GaAlTeSe₂ (Cc)
functional: r2SCAN+rVV10
V/N: 26.7 Å³ per atom

Li₃FeO₄ (Pmn2₁)
functional: r2SCAN+U
shear modulus G: 15 GPa
E: 43 GPa

HfNbWFe3 (R3m)
functional: r2SCAN meta-GGA
ΔEf: -0.07 eV/atom

AgZn₂InSe₄ (P3m1)
functional: r2SCAN+rVV10
shear modulus G: 19 GPa
E: 52 GPa

InB (P1̄)
functional: r2SCAN meta-GGA
ΔEf: 0.04 eV/atom

ZrCrAs (Pnma)
functional: r2SCAN meta-GGA
ΔEf: -0.80 eV/atom

CoPdGe (Pnma), u: 9.7, j: 1.23, double counting: fixed, bands: pbesol, kelvin: 840
functional: PBEsol+DMFT at 840 K with U = 9.7 eV, J = 1.23 eV and a fixed double counting, paramagnetic
theoretical paramagnetic-phase band gap from dynamical mean-field theory: 0.0 eV
ratio of the DMFT effective mass to the band mass: 1.97
DMFT Sommerfeld coefficient Cel/T per formula unit: 12.4 mJ/(mol K²)
largest screened local moment along one axis from paramagnetic DMFT: 0.65 μB
maximum instantaneous local moment along a single axis (DMFT): 1.51 μB

TcSi₃ (C2/c)
functional: r2SCAN meta-GGA
mass per unit volume: 5.27 g/cm3
cohesive energy per atom: 5.26 eV/atom
total density of states (TDOS) at EF: 0.342 per eV per atom

MnZn2Ga2P4 (P3m1)
functional: r2SCAN+rVV10
V/N: 18.8 Å³ per atom

YRuVO₆ (P1̄)
functional: r2SCAN meta-GGA
ΔEf: -2.47 eV/atom

La₂FeAlO₆ (R3̄)
functional: derived from the RPA on the spins' coupling (on r2SCAN+U's orbitals)
RPA energy of the ferromagnetic state relative to the most stable antiparallel order: 9 meV per magnetic atom

Ge₂S₃F₂ (P2₁/c)
functional: r2SCAN meta-GGA
ΔEf: -1.17 eV/atom